crystal, space group, theory, remark, enthalpy of mixing ΔH_mix from the P2/m end members Ba₂CaLaTe₄ and Sr₂CaLaTe₄ [meV atom⁻¹]
BaSrCaLaTe4, P2/m, PBEsol+D3(BJ), doubtful: it includes the strain energy of another functional's geometry, 4.488